First-principles data

According to r2SCAN+rVV10, the reaction C2H5O* + H2 → EtOH + H* at a full inhibitor layer of ethanol (bound by EtOH → C2H5O* + ½ H2; 5.9 per nm²) on clean (110) surface of molybdenum (1.54 nm² cell) (remark: this method missed its lab check on layers' densities and losses; the reference surface relaxed to a lower form) has an energy of the separated products relative to the separated reactants of 0.46 eV.
According to rev-vdW-DF2//r2SCAN+rVV10, the reaction N-H* + SiMe3(NMe2) → N-SiMe3* + HNMe2 (SiMe3(NMe2) = (dimethylamino)trimethylsilane) on aminated monoclinic HfO2(001), with 3.8 bridging NH2 and 3.8 bridging OH per nm² (1.06 nm² cell) (remark: not checked against measurements; the slab has a lower form) has a final-state energy with products adsorbed, relative to reactants at infinite separation of -0.52 eV, an energy of the separated products relative to the separated reactants of -0.20 eV and an energy of desorption of the volatile product of 0.32 eV.
According to rev-vdW-DF2, CH3CHC* dissociation to CH2CHC* + H* at the (10-15) surface of ruthenium (remark: not checked against measurements) has a ΔEr (each adsorbed species calculated separately) of -0.57 eV.
At the rev-vdW-DF2 level, the reaction Rh(EtCp)(chd)* + O* → Rh(cyclo[C(CHCH3)CHCHCHCH])(chd)* + OH* on Rh(211) (chd: 1,3-cyclohexadiene) (remark: this method puts whole depositions too far uphill) shows a ΔEr (each adsorbed species calculated separately) of -1.47 eV.
According to r2SCAN+rVV10, the reaction Si-O + HBr → Si-Br + H-O of one molecule with one Si-O bond in amorphous SiO2 (lowest found in a search over such bonds) (remark: this method missed its lab check on reaction energies; a learned potential made the glass) has a ΔrE relative to the infinitely separated molecule and glass, negative if exoergic of -0.32 eV.
At the r2SCAN+rVV10//rev-vdW-DF2 level, CH3C(CH2)N* dissociation to CH3C(CH)N* + H* at the (110) surface of tungsten (remark: not checked against measurements) shows a ΔEr (each adsorbed species calculated separately) of -0.64 eV.
At the RPBE//rev-vdW-DF2 level, the reaction CH3NHCH* → CH3NHC* + H* on Ir(111) (remark: not checked against measurements) shows a ΔEr (each adsorbed species calculated separately) of -0.39 eV.
At the r2SCAN+rVV10//rev-vdW-DF2 level, the decomposition of surface-bound CCHCHCCHC to surface-bound CCHCHC and CHC on silicon-terminated C54-TiSi2(111) (remark: not checked against measurements; the surface itself rearranges) shows a ΔEr (each adsorbed species calculated separately) of 0.81 eV.
According to optB88-vdW//rev-vdW-DF2, cleavage of bromine from surface-bound SiH3Br, with SiH3 and Br both staying adsorbed, on Mo3Si(110) terminated by silicon (remark: not checked against measurements) has a ΔEr (each adsorbed species calculated separately) of -0.03 eV.